Calculated properties

At the r2SCAN+rVV10 on rev-vdW-DF2 geometries level, an ordered monolayer of the phosphonic acid C6H7O3P (R-PO(OH)2 → RPO3H* + ½ H2, R = phenyl) on unmodified rhodium (111) (remark: not checked against measurements; a small difference, which magnifies errors) shows an incremental reaction energy per added molecule (3.22 → 4.02 nm⁻², negative if exothermic) of -2.6 eV and an incremental reaction energy per added molecule (4.02 → 4.60 nm⁻², negative if exothermic) of -1.9 eV.

At the rev-vdW-DF2 level, an ordered monolayer of the phosphonic acid C12H11O3P (R-PO(OH)2 → RPO3H* + H*, R = biphenyl-4-yl, H* on a surface anion) on bare AlN(10-10) (remark: not checked against measurements; a small difference, which magnifies errors; at one density or more, protons moved, so the layer isn't quite the equation's product; at one density or more, the molecules pull a cation off the surface, and may etch it) shows an incremental reaction energy per added molecule (3.24 → 4.32 nm⁻², negative if exothermic) of -3.0 eV.

At the optB88-vdW on rev-vdW-DF2 geometries level, an ordered monolayer of the alcohol C8H18O (R-OH → RO* + ½ H2, R = octyl) on unmodified iridium (111) (remark: not checked against measurements; a thicker slab probably binds a little more strongly; a small difference, which magnifies errors) shows an incremental reaction energy per added molecule (3.93 → 4.49 nm⁻², negative if exothermic) of -0.6 eV and an incremental reaction energy per added molecule (4.49 → 5.24 nm⁻², negative if exothermic) of -0.8 eV.

According to rev-vdW-DF2, an ordered monolayer of the amine C6H7N (R-NH2 → RNH2*, R = phenyl) on unmodified tungsten (110) (remark: not checked against measurements; a small difference, which magnifies errors; at one density or more, a ring has leant over, and binds through its carbons) has an incremental reaction energy per added molecule (3.54 → 4.04 nm⁻², negative if exothermic) of 0.7 eV.

According to r2SCAN+rVV10 on rev-vdW-DF2 geometries, an ordered monolayer of the carboxylic acid C19H38O2 (R-COOH → RCOO* + H*, R = octadecyl, H* on a surface anion) on clean rutile TiO2 (110) surface (remark: not checked against measurements; sensitive to the slab's thickness; a small difference, which magnifies errors; at one density or more, not every molecule is bonded to the surface; at one density or more, protons moved, so the layer isn't quite the equation's product) has an incremental reaction energy per added molecule (3.49 → 5.23 nm⁻², negative if exothermic) of -2.3 eV.

At the r2SCAN+rVV10 on rev-vdW-DF2 geometries level, an ordered monolayer of the alkyne C8H6 (R-C≡CH → RCC* + ½ H2, R = phenyl) on unmodified nickel (111) (remark: not checked against measurements; a small difference, which magnifies errors) shows an incremental reaction energy per added molecule (3.21 → 3.85 nm⁻², negative if exothermic) of -2.3 eV and an incremental reaction energy per added molecule (3.85 → 4.81 nm⁻², negative if exothermic) of -2.2 eV.

At the r2SCAN+rVV10 on rev-vdW-DF2 geometries level, an ordered monolayer of the phosphonic acid C7H9O3P (R-PO(OH)2 → RPO3H* + ½ H2, R = benzyl) on unmodified gold (111) (remark: not checked against measurements; without the herringbone reconstruction; a small difference, which magnifies errors) shows an incremental reaction energy per added molecule (3.43 → 3.92 nm⁻², negative if exothermic) of -0.3 eV and an incremental reaction energy per added molecule (3.92 → 4.58 nm⁻², negative if exothermic) of -0.8 eV.

At the optB88-vdW on rev-vdW-DF2 geometries level, an ordered monolayer of the carboxylic acid C19H38O2 (R-COOH → RCOO* + ½ H2, R = octadecyl) on uncoated W2N(001) in the tetragonal β-Mo2N structure type (remark: not checked against measurements; the uncoated surface has a lower, rebuilt form; a small difference, which magnifies errors) shows an incremental reaction energy per added molecule (3.64 → 5.46 nm⁻², negative if exothermic) of -5.2 eV.

At the optB88-vdW on rev-vdW-DF2 geometries level, an ordered monolayer of the thiol C10H5F17S (R-SH → RS* + H*, R = 1H,1H,2H,2H-perfluorodecyl, H* on a surface anion) on uncoated hexagonal La2O3 (0001) (remark: not checked against measurements; a small difference, which magnifies errors; at one density or more, includes a rearrangement of the surface) shows an incremental reaction energy per added molecule (2.49 → 2.99 nm⁻², negative if exothermic) of -1.9 eV and an incremental reaction energy per added molecule (2.99 → 3.74 nm⁻², negative if exothermic) of -3.7 eV.

According to r2SCAN+rVV10 on rev-vdW-DF2 geometries, an ordered monolayer of the alkyne C6H10 (R-C≡CH → RCC* + ½ H2, R = butyl) on bare (110)-oriented NiAl surface (remark: not checked against measurements; a small difference, which magnifies errors) has an incremental reaction energy per added molecule (3.46 → 4.33 nm⁻², negative if exothermic) of -2.2 eV.

At the BEEF-vdW on rev-vdW-DF2 geometries level, an ordered monolayer of the silanetriol C4H12O3Si (O-H* + R-Si(OH)3 → O-Si(OH)2R* + H2O, R = butyl) on Si(111), with one OH on each top Si atom (remark: not checked against measurements; the silanes aren't cross-linked; a small difference, which magnifies errors) shows an incremental reaction energy per added molecule (3.13 → 3.91 nm⁻², negative if exothermic) of -0.4 eV.

At the r2SCAN+rVV10 on rev-vdW-DF2 geometries level, an ordered monolayer of the thiol C12H26S (R-SH → RS* + H*, R = dodecyl, H* on a surface anion) on bare β-Ga2O3(010) (remark: not checked against measurements; the uncoated surface has a lower, rebuilt form; a small difference, which magnifies errors; at one density or more, includes a rearrangement of the surface) shows an incremental reaction energy per added molecule (2.91 → 4.37 nm⁻², negative if exothermic) of -2.5 eV.

At the rev-vdW-DF2 level, an ordered monolayer of the alcohol C18H38O (R-OH → RO* + H*, R = octadecyl, H* on a surface anion) on bare MgO(100) (remark: not checked against measurements; a small difference, which magnifies errors; at one density or more, protons moved, so the layer isn't quite the equation's product) shows an incremental reaction energy per added molecule (3.25 → 3.79 nm⁻², negative if exothermic) of -1.8 eV and an incremental reaction energy per added molecule (3.79 → 4.55 nm⁻², negative if exothermic) of -3.0 eV.

According to optB88-vdW on rev-vdW-DF2 geometries, an ordered monolayer of the thiol C6H6S (R-SH → RS* + H*, R = phenyl, H* on a surface anion) on bare RuO2(110) (remark: not checked against measurements; r2SCAN+rVV10's magnetism here may be an artefact; a small difference, which magnifies errors; at one density or more, without spin, though the layer may be magnetic) has an incremental reaction energy per added molecule (2.55 → 3.40 nm⁻², negative if exothermic) of -1.5 eV and an incremental reaction energy per added molecule (3.40 → 5.10 nm⁻², negative if exothermic) of -1.5 eV.

According to BEEF-vdW on rev-vdW-DF2 geometries, an ordered monolayer of the phosphonic acid C8H19O3P (R-PO(OH)2 → RPO3H* + ½ H2, R = octyl) on bare RuAl(110) (remark: not checked against measurements; r2SCAN+rVV10's magnetism here may be an artefact; a small difference, which magnifies errors) has an incremental reaction energy per added molecule (3.19 → 3.99 nm⁻², negative if exothermic) of -1.1 eV.

According to BEEF-vdW on rev-vdW-DF2 geometries, an ordered monolayer of the sulfonic acid C8H18O3S (R-SO3H → RSO3* + H*, R = octyl, H* on a surface anion) on bare tetragonal SrTiO3(001), SrO-ended (remark: not checked against measurements; a small difference, which magnifies errors) has an incremental reaction energy per added molecule (2.20 → 3.30 nm⁻², negative if exothermic) of -3.1 eV and an incremental reaction energy per added molecule (3.30 → 4.95 nm⁻², negative if exothermic) of -1.4 eV.

According to r2SCAN+rVV10 on rev-vdW-DF2 geometries, an ordered monolayer of the phosphonic acid C11H25O3P (R-PO(OH)2 → RPO3H* + H*, R = undecyl, H* on a surface anion) on clean rutile SnO2 (110) surface (remark: not checked against measurements; sensitive to the slab's thickness; a small difference, which magnifies errors; at one density or more, a proton has passed between the heads, so the equation gives their average form; at one density or more, protons moved, so the layer isn't quite the equation's product) has an incremental reaction energy per added molecule (2.33 → 3.11 nm⁻², negative if exothermic) of -3.0 eV.

At the BEEF-vdW on rev-vdW-DF2 geometries level, an ordered monolayer of the carboxylic acid C13H10O2 (R-COOH → RCOO* + ½ H2, R = biphenyl-4-yl) on unmodified silver (111) (remark: not checked against measurements; a small difference, which magnifies errors) shows an incremental reaction energy per added molecule (3.47 → 3.97 nm⁻², negative if exothermic) of -1.3 eV and an incremental reaction energy per added molecule (3.97 → 4.63 nm⁻², negative if exothermic) of -1.1 eV.

At the r2SCAN+rVV10 on rev-vdW-DF2 geometries level, an ordered monolayer of the thiol C11H22S (R-SH → RS* + ½ H2, R = undec-10-enyl) on bare (100)-oriented TiN surface (remark: not checked against measurements; a small difference, which magnifies errors) shows an incremental reaction energy per added molecule (3.20 → 3.74 nm⁻², negative if exothermic) of -2.1 eV and an incremental reaction energy per added molecule (3.74 → 4.48 nm⁻², negative if exothermic) of -2.0 eV.

At the BEEF-vdW on rev-vdW-DF2 geometries level, an ordered monolayer of the alcohol C18H38O (R-OH → RO* + ½ H2, R = octadecyl) on unmodified copper (100) (remark: not checked against measurements; a small difference, which magnifies errors) shows an incremental reaction energy per added molecule (3.94 → 4.51 nm⁻², negative if exothermic) of -2.1 eV and an incremental reaction energy per added molecule (4.51 → 5.26 nm⁻², negative if exothermic) of 0.1 eV.

According to r2SCAN+rVV10 on rev-vdW-DF2 geometries, an ordered monolayer of the alkene C6H12 (C-H* + R-CH=CH2 → C-CH2CH2R*, R = butyl) on H-terminated diamond(111), with one H on each top C atom (remark: not checked against measurements; a small difference, which magnifies errors) has an incremental reaction energy per added molecule (3.65 → 4.56 nm⁻², negative if exothermic) of -0.9 eV and an incremental reaction energy per added molecule (4.56 → 5.21 nm⁻², negative if exothermic) of -0.6 eV.

According to r2SCAN+rVV10 on rev-vdW-DF2 geometries, an ordered monolayer of the alkyne C8H6 (R-C≡CH → RCC* + ½ H2, R = phenyl) on unmodified cobalt (0001) (remark: not checked against measurements; a small difference, which magnifies errors) has an incremental reaction energy per added molecule (3.17 → 3.81 nm⁻², negative if exothermic) of -2.5 eV and an incremental reaction energy per added molecule (3.81 → 4.76 nm⁻², negative if exothermic) of -1.9 eV.

According to rev-vdW-DF2, an ordered monolayer of the aminosilane C12H29NSi (O-H* + R-SiMe2(NMe2) → O-SiMe2R* + HNMe2, R = octyl) on hydroxylated wurtzite ZnO(0001), with 5.6 bridging OH per nm² (remark: not checked against measurements; the polar slab has an unscreened field; a small difference, which magnifies errors) has an incremental reaction energy per added molecule (2.22 → 2.77 nm⁻², negative if exothermic) of -1.3 eV.

According to r2SCAN+rVV10 on rev-vdW-DF2 geometries, an ordered monolayer of the phosphonic acid C8H19O3P (R-PO(OH)2 → RPO3H* + ½ H2, R = octyl) on unmodified titanium (0001) (remark: not checked against measurements; r2SCAN+rVV10's magnetism here may be an artefact; a small difference, which magnifies errors; at one density or more, without spin, though the layer may be magnetic; at one density or more, a packing with broken molecules is lower, so the layer may not last) has an incremental reaction energy per added molecule (3.85 → 4.49 nm⁻², negative if exothermic) of -5.3 eV.